Computed values

| crystal | symmetry | functional | volume by a learned potential, on a structure that it relaxed and DFT didn't [Å³ per atom] | formation energy by a learned potential, on a structure that it relaxed and DFT didn't [eV per atom] | energy above rivals by a learned potential, on a structure that it relaxed and DFT didn't [meV per atom] |
|---|---|---|---|---|---|
| Cs2F11Lu3 | No. 199 | a learned potential, on a structure that the potential relaxed and DFT didn't | 22.20 | -3.778 | 321 |